Calculated properties

Sr₂PdZnN (No. 123)
functional: r2SCAN
resistivity times mean free path, ρλ (along c): 14.56 10⁻¹⁶ Ω m²

Ru₂Ge (No. 189)
functional: PBEsol
remark: without LO-TO splitting
highest zone-center phonon frequency: 331 cm-1